- AcFePuO6 (space group P312, no. 149): r2SCAN+U average QTAIM charge of Fe 1.92 e, average QTAIM charge of Ac 2.41 e, average QTAIM charge of Pu 2.66 e, average QTAIM charge of O -1.17 e
- Li2NpZr2S6 (space group C2/m, no. 12): r2SCAN average QTAIM charge of Li 0.91 e, average QTAIM charge of Np 1.84 e, average QTAIM charge of Zr 2.08 e, average QTAIM charge of S -1.30 e
- Cr2Pd9Bi (space group P4/mmm, no. 123): r2SCAN average QTAIM charge of Cr 1.01 e, average QTAIM charge of Pd -0.30 e, average QTAIM charge of Bi 0.70 e
- La3B2N5 (space group P2_1/c, no. 14): r2SCAN average QTAIM charge of La 1.93 e, average QTAIM charge of B 2.18 e, average QTAIM charge of N -2.03 e
- FeScIn2O6 (space group R3, no. 146): r2SCAN+U average QTAIM charge of Fe 1.94 e, average QTAIM charge of Sc 2.10 e, average QTAIM charge of In 1.95 e, average QTAIM charge of O -1.32 e
- Ba6As2PO (space group P2_1/c, no. 14): r2SCAN+rVV10 average QTAIM charge of Ba 1.20 e, average QTAIM charge of As -1.91 e, average QTAIM charge of P -1.88 e, average QTAIM charge of O -1.49 e
- C8H10CoN4O6S2 (space group P-1, no. 2): r2SCAN+rVV10 average QTAIM charge of Co 1.37 e, average QTAIM charge of C 0.84 e, average QTAIM charge of O -1.27 e, average QTAIM charge of N -1.35 e, average QTAIM charge of H 0.50 e, average QTAIM charge of S 0.00 e
- Tl2SrUS4 (space group P2/m): r2SCAN+rVV10 average QTAIM charge of Tl 0.60 e, average QTAIM charge of Sr 1.51 e, average QTAIM charge of U 2.10 e, average QTAIM charge of S -1.20 e
- Ag5In (space group Amm2, no. 38): r2SCAN average QTAIM charge of Ag -0.07 e, average QTAIM charge of In 0.35 e
- SrRhPdSn2 (space group I-4m2): r2SCAN average QTAIM charge of Sr 1.44 e, average QTAIM charge of Rh -0.81 e, average QTAIM charge of Pd -0.73 e, average QTAIM charge of Sn 0.05 e
- Ag2AlSbTe4 (space group I-4): r2SCAN+rVV10 average QTAIM charge of Ag 0.16 e, average QTAIM charge of Al 1.98 e, average QTAIM charge of Sb 0.62 e, average QTAIM charge of Te -0.73 e
- Sc6Cu5Ga (space group Cmmm): r2SCAN average QTAIM charge of Sc 1.49 e, average QTAIM charge of Cu -1.48 e, average QTAIM charge of Ga -1.55 e
- MnAu8Al2 (space group P-1, no. 2): r2SCAN average QTAIM charge of Mn 1.09 e, average QTAIM charge of Au -0.64 e, average QTAIM charge of Al 2.02 e
- K2AgAl3F12 (space group R-3m, no. 166): r2SCAN average QTAIM charge of K 0.93 e, average QTAIM charge of Ag 0.80 e, average QTAIM charge of Al 2.64 e, average QTAIM charge of F -0.88 e
- Ba16Pt3Ag5 (space group Cm, no. 8): r2SCAN average QTAIM charge of Ba 0.84 e, average QTAIM charge of Pt -1.91 e, average QTAIM charge of Ag -1.55 e
- LaPu2I6 (space group C2/m, no. 12): r2SCAN+rVV10 average QTAIM charge of La 1.63 e, average QTAIM charge of Pu 1.24 e, average QTAIM charge of I -0.68 e
- Ti2NbAlC (space group P4/mmm): r2SCAN average QTAIM charge of Ti 1.25 e, average QTAIM charge of Nb 0.55 e, average QTAIM charge of Al -0.85 e, average QTAIM charge of C -2.21 e
- CaGaSn2 (space group P4/mmm, no. 123): r2SCAN average QTAIM charge of Ca 1.32 e, average QTAIM charge of Ga -0.35 e, average QTAIM charge of Sn -0.49 e
- Sr3Cu3(PO4)4 (space group P2_1/c, no. 14): r2SCAN+U average QTAIM charge of Sr 1.70 e, average QTAIM charge of Cu 1.30 e, average QTAIM charge of P 3.87 e, average QTAIM charge of O -1.53 e
- Pr6RuBr10 (space group P-1, no. 2): r2SCAN+rVV10 average QTAIM charge of Pr 1.66 e, average QTAIM charge of Ru -2.49 e, average QTAIM charge of Br -0.75 e
- Ru(Se2O5)(SeO4) (space group Cc, no. 9): r2SCAN average QTAIM charge of Ru 1.96 e, average QTAIM charge of Se 2.38 e, average QTAIM charge of O -1.01 e
- Er4(Te4O10)(SO4)4 (space group P-1): r2SCAN average QTAIM charge of Er 2.34 e, average QTAIM charge of Te 2.43 e, average QTAIM charge of S 4.14 e, average QTAIM charge of O -1.37 e
- CsPaI6 (space group R-3m, no. 166): r2SCAN+rVV10 average QTAIM charge of Cs 0.86 e, average QTAIM charge of Pa 2.14 e, average QTAIM charge of I -0.50 e
- AgBSe2 (space group P2_1, no. 4): r2SCAN average QTAIM charge of Ag 0.36 e, average QTAIM charge of B 0.87 e, average QTAIM charge of Se -0.61 e
- Zr2MnFe3 (space group R-3m, no. 166): r2SCAN average QTAIM charge of Zr 1.28 e, average QTAIM charge of Mn -0.41 e, average QTAIM charge of Fe -0.72 e
- Fe2Rh4ZnGa (space group P4/mmm): r2SCAN average QTAIM charge of Fe 0.74 e, average QTAIM charge of Rh -0.62 e, average QTAIM charge of Zn 0.41 e, average QTAIM charge of Ga 0.57 e
- BaYAgS3 (space group Cmcm, no. 63): r2SCAN average QTAIM charge of Ag 0.22 e, average QTAIM charge of Ba 1.51 e, average QTAIM charge of Y 2.03 e, average QTAIM charge of S -1.25 e
- Ca3AgGa3Si2 (space group P-62m, no. 189): r2SCAN average QTAIM charge of Ca 1.34 e, average QTAIM charge of Ag -0.83 e, average QTAIM charge of Ga -0.20 e, average QTAIM charge of Si -1.30 e
- La6SnP2Se3 (space group C2/m, no. 12): r2SCAN+rVV10 average QTAIM charge of La 1.61 e, average QTAIM charge of Sn -1.72 e, average QTAIM charge of P -1.84 e, average QTAIM charge of Se -1.42 e
- Ba2ZnP2 (space group Ibam, no. 72): r2SCAN+rVV10 average QTAIM charge of Ba 1.32 e, average QTAIM charge of Zn 0.47 e, average QTAIM charge of P -1.56 e
- Sr2Pd3PtSn4 (space group P-4m2, no. 115): r2SCAN average QTAIM charge of Sr 1.43 e, average QTAIM charge of Pd -0.89 e, average QTAIM charge of Pt -1.16 e, average QTAIM charge of Sn 0.24 e
- Na4LiOsO6 (space group C2/m, no. 12): r2SCAN average QTAIM charge of Na 0.87 e, average QTAIM charge of Li 0.91 e, average QTAIM charge of Os 2.75 e, average QTAIM charge of O -1.19 e